Computed values

| Formula | Symmetry | System | Functional | Remark | Result |
|---|---|---|---|---|---|
| amorphous In-Ga-Zn-O (In:Ga:Zn = 2:2:1) | - | O atom (bonded to 3 In; to 3 In and 1 Zn without the defect; 3.31 Å from the defect) at interstitial H (charge -1; as a hydroxyl; nearest metals Zn at 2.5 Å, In at 2.7 Å, Zn at 2.7 Å, In at 3.0 Å and Ga at 3.1 Å) | HSE06 on r2SCAN geometries | such values missed their lab check; a learned potential made the glass; metals trap two of the electrons, and in HSE06 such forms are almost never as stable as charge +1 | electric quadrupole coupling constant C_Q of the O-17 nucleus 5.02 MHz |
| bond cleavage in adsorbed CH3C(CH2)(CH3)N yielding CH3C(CH2)CH3* + N* on the Mo/Si termination of tetragonal MoSi2(110) | - | - | rev-vdW-DF2 | this method missed its lab check | activation energy from the adsorbed reactant 0.54 eV |
| a regular O atom near the interface of amorphous HfO2 on amorphous In2O3 | - | 4.2 Å into the amorphous In2O3 from interface 2, total charge +1, reaction: O-H → H on another O, sought towards the channel's middle | HSE06 + transition-state theory with a kT/h prefactor | one path at one site in one model; an end point may not be fully relaxed; may include a change elsewhere in the stack; not checked against measurements | log10(k_rev/s⁻¹) with zero-point energy correction at 125 °C 8.3; log10(k_rev/s⁻¹) with zero-point energy correction at 400 °C 10.4 |
| gas-phase reaction MgCp(NEtMe) → MgCp + NEtMe | - | - | PBE0-D3(BJ) | not checked against measurements | enthalpy of bond dissociation at 298 K 269.4 kJ/mol; ΔS(298 K, 1 bar) for the reaction 159 J/(mol K) |
| amorphous Al2O3 with 7.2 OH per nm² | - | inhibitor layer of hexanethiol (bound by HexSH + OH* → C6H13S* + H2O), 1.11 nm² cell | r2SCAN+rVV10 | this method missed its lab check on layers' densities and losses; one patch of a glass that a learned potential made; the slab has a lower form | reaction energy per newly adsorbed molecule as the surface density rises from 0 to 0.9 molecules/nm² -0.14 eV; reaction energy per newly adsorbed molecule as the surface density rises from 0.9 to 1.8 molecules/nm² -0.05 eV; reaction energy per newly adsorbed molecule as the surface density rises from 1.8 to 2.7 molecules/nm² -0.04 eV; reaction energy per newly adsorbed molecule as the surface density rises from 2.7 to 3.6 molecules/nm² 0.12 eV; reaction energy per newly adsorbed molecule as the surface density rises from 3.6 to 4.5 molecules/nm² -0.07 eV; reaction energy per newly adsorbed molecule as the surface density rises from 4.5 to 5.4 molecules/nm² 0.86 eV |
| monoclinic Hf0.5Zr0.5O2, space group P21/c, doped with gallium (12.5% of cation sites) and containing 3.12% compensating oxygen vacancies | - | stress-free, one quasi-random Hf14Zr14Ga4O62 cell | DFT-r2SCAN | not checked against measurements | tr(ε_∞)/3 4.57 |
| β-phase Si3N4(0001) with surface group densities of 6.0 nm⁻² (NH2) and 6.0 nm⁻² (NH) | - | reaction Hf-N-H* + AlCl3 → Hf-N-AlCl2* + HCl (next cycle's ligand exchange; following N-H* + HfCl4 → N-HfCl3* + HCl and then N-HfCl3* + NH3 → N-HfCl2(NH2)* + HCl and then N-HfCl2(NH2)* + NH3 → N-HfCl(NH2)2* + HCl and then N-HfCl(NH2)2* + NH3 → N-Hf(NH2)3* + HCl; the grafted Hf is bonded to one N and two NH2 of the surface), 1.50 nm² cell | HSE06-D3(BJ)//r2SCAN+rVV10 | not checked against measurements | pre-reaction adsorption energy, negative when bound -3.35 eV; reaction energy with both reactants and products at infinite separation -1.62 eV; pre-desorption reaction energy, from separated reactants to adsorbed products -2.10 eV; desorption energy E_des (gaseous product) 0.49 eV |
| gallium zinc oxide (amorphous, 2 Ga per 1 Zn) | - | Zn atom (bonded to 4 O; to 5 O without the defect; 2.90 Å from the defect) at interstitial H (charge -1; as a hydroxyl; nearest metals Ga at 2.4 Å, Ga at 2.4 Å, Ga at 2.5 Å, Ga at 2.5 Å and Ga at 2.6 Å) | LAK on r2SCAN geometries | such values missed their lab check; a learned potential made the glass; metals trap two of the electrons, and in HSE06 such forms are almost never as stable as charge +1 | nuclear quadrupole coupling constant C_Q of ⁶⁷Zn -16.0 MHz |
| adsorbed MoO2(NH2)Br2 on β-phase Mo2N(001) with a mixed Mo–N termination | - | - | RPBE//rev-vdW-DF2 | the same calculation in rev-vdW-DF2 missed its lab check | formation energy with Mo(s), HBr(g), NH3(g), H2O(g) and H2(g) as reference species -4.56 eV |
| In3AlAs4 | P-43m | interstitial Ti, an ordered alloy | DFT-HSE06 | a lower state may be missing; this method missed its lab check on levels | photoluminescence linewidth at room temperature for recombination of a conduction-band electron with the defect in charge state +3 0.21 eV |
| otherwise clean Si(001)-2×1, with one C atom in the nearest like top site that isn't bonded to the site | - | reaction SiH2* → SiH* + H* (decomposition of an adsorbed fragment; the group's H moves to a surface Si atom that is bonded to its site) bridging neighbouring atoms of two dimers in one row (Si and Si), 2.36 nm² cell | transition-state theory on rev-vdW-DF2//r2SCAN+rVV10 | r2SCAN+rVV10 missed its lab check on barriers; a state with two lone dangling bonds may have a lower, spin-polarized form | log10(k/s⁻¹) at 400 °C 8.3; log10(k/s⁻¹) at 600 °C 9.4; log10(k/s⁻¹) at 800 °C 10.1; log10(k/s⁻¹) at 1000 °C 10.5 |
| otherwise H-covered Si(110) | - | reaction AlCl3(g) → AlCl2* + Cl* (dissociative adsorption) at two bonded surface atoms (bare Si and bare Si), 1.25 nm² cell | RPBE//r2SCAN+rVV10 | r2SCAN+rVV10 missed its lab check on barriers; a higher saddle may lie on the way; the saddle covers only a later part of the step | reaction barrier referenced to the starting point of the path 0.02 eV; transition state energy with respect to the isolated reactants -1.18 eV; E_a,rev -0.01 eV |
| Si2N2O on Si(001) | - | Si atom (bonded to 3 N at 1.63 to 1.85 Å and 1 O at 1.69 Å; 1.6 Å from the defect's centre; 4.0 Å into the amorphous Si2N2O from the interface) at an N dangling bond (backed by two Si) (charge -1; 4.5 Å into the amorphous Si2N2O from the interface) in a stack | HSE06 ΔSCF | atoms' shifts narrowly missed their lab check; one small model of the interface; the frozen core made Si's shifts 12% too large in test molecules | Si 2p core-level shift relative to the same atom in the defect-free structure -1.55 eV |
| amorphous WO3 with 4.1 OH per nm² (a model of tungsten's native oxide) | - | reaction O-H* + Ru(PhEt)(Et-chd) → O-Ru(PhEt)(Et-chd·H)* (Ru(PhEt)(Et-chd) = (1-ethyl-1,4-cyclohexadiene)(ethylbenzene)ruthenium), 1.46 nm² cell | r2SCAN+rVV10 | one patch of a glass that a learned potential made | lower bound on the imaginary frequency of the transition state 981 cm^-1 |
| amorphous In-Ga-Zn oxide (In:Ga:Zn = 4:1:1) | - | O atom (bonded to 4 In; 2.89 Å from the defect) at an O vacancy holding two H (charge 0; as two H on metals; the missing O was bonded to 3 In and 1 Zn; nearest metals In at 2.1 Å, In at 2.1 Å, In at 2.1 Å, In at 3.3 Å and In at 3.8 Å) | DFT-r2SCAN | such values missed their lab check; a learned potential made the glass; includes a lasting rearrangement of the glass | electric quadrupole coupling constant C_Q of the O-17 nucleus 1.82 MHz; asymmetry parameter of the nuclear quadrupole interaction 0.52 |
| o-HfO2:Zr (Pca2₁, 25% of cations) with the dopants filling successive neighbouring cation planes stacked along [010] | - | stress-free, Hf24Zr8O64 cell | r2SCAN+rVV10 | not checked against measurements | tr(ε_∞)/3 4.82 |
| the gas-phase reaction Bi(iBu)3 → Bi(iBu)2 + iBu | - | - | PBE0-D3(BJ) | not checked against measurements | enthalpy of bond dissociation at 298 K 199.1 kJ/mol; ΔS(298 K, 1 bar) for the reaction 203 J/(mol K) |
| the aqueous equilibrium [Ta(O2)(OH)4(H2O)]⁻ ⇌ [Ta(O2)(OH)5]²⁻ + H⁺ | - | ligand, in any protonation state: peroxide | ωB97M-V/C-PCM//B3LYP-D4 with no outer waters and a literature proton hydration energy | the same calculation in ωB97M-V/SMD missed its lab check | −log K_a at 25 °C 10.4 |
| Ge–Te bond cleavage in GeH2(OH)-TeGeH3 (a cluster model of GeTe) by HF in aqueous solution | - | 3 further explicit waters, etchant at 1 mol/L, associative path | LC-ωPBE-D3(BJ)/SMD//B3LYP-D4 | this method missed its lab check | maximum Gibbs energy rise from the reactants or any minimum to a later transition state at 25 °C 66.8 kJ/mol; log10 of the pseudo-first-order Eyring rate constant per bond in s⁻¹ at 25 °C and 1 mol/L etchant 1.1 |
| Lu5NiPb3 | P63/mcm | r2SCAN structure | DFT-r2SCAN | - | ballistic-limit conductance per cross-sectional area, current crossing the (0001) plane 0.403 ×10¹⁵ S/m²; ballistic-limit conductance per cross-sectional area, current crossing the (10-10) plane 0.271 ×10¹⁵ S/m²; ballistic-limit conductance per cross-sectional area, current crossing the (11-20) plane 0.269 ×10¹⁵ S/m²; ballistic-limit conductance per cross-sectional area, current crossing the (10-11) plane 0.352 ×10¹⁵ S/m² |
| a 4-layer stack of MoS2 in AbA BcB CbC AcA stacking | - | sites lettered from the bottom, anions in capitals | optB86b-vdW | not checked against measurements | VBM energy with the top-side vacuum level set to zero -5.482 eV; E_C − E_vac,top -4.462 eV |
| Mo(110)-(2×1) with 0.5 ML of O in threefold hollow sites | - | C atom (bonded to 3 H and C; 2.5 Å above the adsorbate-free surface's top heavy atom; one of 2 alike) of intact adsorbed AlEt3, coverage 0.89 per nm² | r2SCAN on r2SCAN+rVV10 geometries | at best metastable, as a reacted form is lower | Bader atomic charge q(C) in the electronic ground state 0.01 e; QTAIM charge of C in the presence of the core hole, including the hole's charge -1.10 e; adsorbate Bader electron gain in the core-hole state (overstates charge transfer) 0.41 |
| structural model 2 of SiO2 on (001)-oriented Si | - | Si dangling bond (backed by three O) (charge +1; 1.5 Å into the amorphous SiO2 from the interface; nearest its centre are Si at 0.0 Å, O at 1.6 Å and O at 1.6 Å) in a stack | PBEsol on HSE06 geometries | atoms' shifts narrowly missed their lab check; one small model of the interface | initial-state Si 2p BE with the defect minus that without it, for one atom 0.0 Å from the defect center 1.85 eV; defect-induced O 1s BE shift without final-state effects (one atom 1.6 Å from the defect center, lower signed value of the 2 site types there) 0.97 eV; mean initial-state O 1s core-level shift (CLS) in binding energy due to the defect for 2 atoms at 1.6 Å from its centre (higher in value of 2 inequivalent sets there) 1.12 eV; initial-state O 1s BE with the defect minus that without it, for one atom 1.8 Å from the defect center 2.51 eV; initial-state Si 2p BE with the defect minus that without it, for one atom 2.5 Å from the defect center 1.34 eV; initial-state Si 2p BE with the defect minus that without it, for one atom 2.8 Å from the defect center 0.75 eV |
| the aqueous equilibrium [SbCl4(H2O)]⁻ + Cl⁻ ⇌ [SbCl5]²⁻ + H2O | - | - | r2SCAN-D4/SMD//B3LYP-D4 with 12 explicit outer waters | the same calculation in ωB97M-V/SMD missed its lab check; the method's mean absolute error on like measurements is 1.9 log units | log10 of the complex formation constant at 25 °C -2.1 |